First-principles data

Si cluster model Si(SiH3)2(OH)-H undergoing Si-H oxidation by aqueous HO2⁻ (3 further explicit waters, etchant at 1 mol/L, multistep oxidation) was studied in PBE0-D3(BJ)/SMD//B3LYP-D4 (remark: this method missed its lab check), where its Gibbs energy barrier at 25 °C (largest rise from the reactants or any minimum reached first) equals 53.1 kJ/mol and its log10 of the Eyring rate per bond in s⁻¹ (25 °C, 1 mol/L of etchant) equals 3.5.
Within PBE0-D3(BJ)/SMD//B3LYP-D4, the aqueous cleavage of the Si-N bond of Si(OH)3-NHSiH3 (a cluster model of silicon nitride) by water (helped by H2SO4) (3 further explicit waters, etchant at 1 mol/L, its parts already together, an alternative to the lowest path found, associative path) (remark: this method missed its lab check; ωB97M-V's Si-N barriers are far below those from measured etch rates) is found to have a Gibbs energy barrier at 25 °C (largest rise from the reactants or any minimum reached first) of 30.5 kJ/mol.
the aqueous cleavage of the Si-Si bond of Si(OH)3-SiH3 (a cluster model of silicon) by water (helped by H3PO4) (3 further explicit waters, etchant at 1 mol/L, associative path) was studied in ωB97M-V/C-PCM//B3LYP-D4 (remark: this method missed its lab check), where its Gibbs energy barrier at 25 °C (largest rise from the reactants or any minimum reached first) equals 104.3 kJ/mol and its log10 of the Eyring rate per bond in s⁻¹ (25 °C, 1 mol/L of etchant) equals -5.5.
the aqueous cleavage of the B-O bond of B(OH)2-OPO(OH)2 (a cluster model of borophosphosilicate glass) by OH⁻ (3 further explicit waters, etchant at 1 mol/L, associative path) was studied in PBE0-D3(BJ)/SMD//B3LYP-D4 (remark: this method missed its lab check), where its Gibbs energy barrier at 25 °C (largest rise from the reactants or any minimum reached first) equals 33.2 kJ/mol and its log10 of the Eyring rate per bond in s⁻¹ (25 °C, 1 mol/L of etchant) equals 7.0.
the wet-etch step in which aqueous F⁻ breaks the Y-O bond of the Y2O3 cluster model Y(OH)F(H2O)-OY(OH)2(H2O) (3 further explicit waters, etchant at 1 mol/L, an alternative to the lowest path found, a path on which the metal first binds the new group) was studied in ωB97M-V/SMD//B3LYP-D4 (remark: this method missed its lab check; the metal has fewer neighbors than in many solids, so may react far more easily than its film; the metal may hold too few waters; ωB97M-V's barriers on metals are below measured ones; forms with a further bridge, which can be much lower, were left out), where its Gibbs energy barrier at 25 °C (largest rise from the reactants or any minimum reached first) equals 51.0 kJ/mol.
Within LC-ωPBE-D3(BJ)/SMD//B3LYP-D4, Ge-H scission by F⁻(aq) (SiGe model cluster: GeH(SiH3)F-H) (3 further explicit waters, etchant at 1 mol/L, associative path) (remark: this method missed its lab check; ωB97M-V's barriers for Ge and SiGe are far above those from measured etch rates) is found to have a Gibbs energy barrier at 25 °C (largest rise from the reactants or any minimum reached first) of 147.6 kJ/mol and a log10 of the Eyring rate per bond in s⁻¹ (25 °C, 1 mol/L of etchant) of -13.1.
the aqueous oxidation of the Si-H bond of Si-H on the dimer of a nine-atom cage cut from Si(100) and capped with H (a cluster model of silicon) by HO2⁻ (3 further explicit waters, etchant at 1 mol/L, multistep oxidation) was studied in ωB97M-V/C-PCM//B3LYP-D4 (remark: this method missed its lab check; probably too high, as this functional overestimates saddles with a long O-O bond), where its Gibbs energy barrier at 25 °C (largest rise from the reactants or any minimum reached first) equals 85.4 kJ/mol and its log10 of the Eyring rate per bond in s⁻¹ (25 °C, 1 mol/L of etchant) equals -2.2.
the aqueous cleavage of the Si-O bond of Si(OH)3-OSi(OH)3 (a cluster model of SiO2) by HF2⁻ (6 further explicit waters, etchant at 1 mol/L, an alternative to the lowest path found, associative path) was studied in r²SCAN-D4/SMD//B3LYP-D4 (remark: this method missed its lab check), where its Gibbs energy barrier at 25 °C (largest rise from the reactants or any minimum reached first) equals 46.8 kJ/mol.
the aqueous oxidation of the Si-Si bond of Si(AsH2)(SiH3)(OH)-SiH3 (a cluster model of silicon with arsenic) by peracetic acid (3 further explicit waters, etchant at 1 mol/L, multistep oxidation) was studied in ωB97M-V/SMD//B3LYP-D4 (remark: this method missed its lab check), where its Gibbs energy barrier at 25 °C (largest rise from the reactants or any minimum reached first) equals 87.0 kJ/mol, its log10 of the Eyring rate per bond in s⁻¹ (25 °C, 1 mol/L of etchant) equals -2.4 and its log10 of the second-order Eyring rate constant per bond in L mol⁻¹ s⁻¹ (25 °C, dilute limit) equals -2.4.
Within r²SCAN-D4/SMD//B3LYP-D4, the aqueous oxidation of the Si-Si bond of Si(SiH3)2(OH)-SiH3 (a cluster model of silicon) by HO2⁻ (1 further explicit water, etchant at 1 mol/L, multistep oxidation) (remark: this method missed its lab check; with so few waters the separated reactants lie too high, so the etchant seems too reactive) is found to have a Gibbs energy barrier at 25 °C (largest rise from the reactants or any minimum reached first) of 32.0 kJ/mol and a log10 of the Eyring rate per bond in s⁻¹ (25 °C, 1 mol/L of etchant) of 7.2.
the breaking of the Al-O bond by aqueous Cl⁻ in aluminum silicate modeled as the cluster Al(OH)2(H2O)-OSi(OH)3 (3 further explicit waters, etchant at 1 mol/L, a path on which the metal first binds the new group) was studied in ωB97M-V/C-PCM//B3LYP-D4 (remark: this method missed its lab check; the metal has fewer neighbors than in many solids, so may react far more easily than its film; the metal may hold too few waters; ωB97M-V's barriers on metals are below measured ones; forms with a further bridge, which can be much lower, were left out), where its Gibbs energy barrier at 25 °C (largest rise from the reactants or any minimum reached first) equals 51.8 kJ/mol and its log10 of the Eyring rate per bond in s⁻¹ (25 °C, 1 mol/L of etchant) equals 3.7.
Within LC-ωPBE-D3(BJ)/SMD//B3LYP-D4, the hydrolytic cleavage of the Si–N bond of Si(OH)2-NH in the cyclic silicon nitride cluster Si(OH)2NH(SiH2NH)2 by aqueous acid (H3O⁺) (3 further explicit waters, etchant at 1 mol/L, an alternative to the lowest path found, associative path) (remark: this method missed its lab check; ωB97M-V's Si-N barriers are far below those from measured etch rates) is found to have a Gibbs energy barrier at 25 °C (largest rise from the reactants or any minimum reached first) of 43.2 kJ/mol.